crystal  symmetry  case  functional  remark  result
AlLaGe  I4_1md  (110) slab, thickness t = 6.0 Å  LDA  -  density of states within about 0.2 eV of the Fermi level 0.397 states/eV per atom
WTaN2  Pmn2_1  (100) slab, thickness t = 9.2 Å  r2SCAN  -  density of states within about 0.2 eV of the Fermi level 0.377 states/eV per atom
hcp Ru  P63/mmc  (10-10) surface, 4.7 Å film  RPBE  -  density of states within about 0.2 eV of the Fermi level 1.450 states/eV per atom
ZrTe2  P-3m1  2D slab, 1-layer  WC  -  density of states within about 0.2 eV of the Fermi level 0.338 states/eV per atom
NiFe2Mn  P4/mmm  (110) slab, thickness t = 3.4 Å  PBEsol  -  density of states within about 0.2 eV of the Fermi level 1.351 states/eV per atom; spin polarisation near the Fermi level -39.14 %; largest spin moment on one atom 2.983 μB
Al4CuTi  Amm2  (010) slab, thickness t = 3.9 Å  PBE  -  density of states within about 0.2 eV of the Fermi level 0.740 states/eV per atom
ZrGe2  Cmcm  -  PBE  -  density of states within about 0.2 eV of the Fermi level 0.250 states/eV per atom
ZrHf  P-6m2  -  AM05  -  density of states within about 0.2 eV of the Fermi level 0.898 states/eV per atom; mean Fermi velocity 3.084 10⁵ m/s
B2 CoFe  Pm-3m  (110) surface, 12.1 Å film  PBE  -  density of states within about 0.2 eV of the Fermi level 0.612 states/eV per atom; spin polarisation near the Fermi level -54.86 %; largest spin moment on one atom 2.891 μB
Cu3Sn  P63/mmc  (0001) surface, 8.5 Å film  MS2  -  density of states within about 0.2 eV of the Fermi level 0.284 states/eV per atom
Cr  -  (001)-cut slab, thickness ~10 Å, Mn replacing the outermost Cr atoms  LDA  doubtful  density of states within about 0.2 eV of the Fermi level 0.790 states/eV per atom; spin polarisation near the Fermi level -2.40 %; largest spin moment on one atom 3.054 μB
SnTaS2Se2  P2/m  -  WC  -  density of states within about 0.2 eV of the Fermi level 0.387 states/eV per atom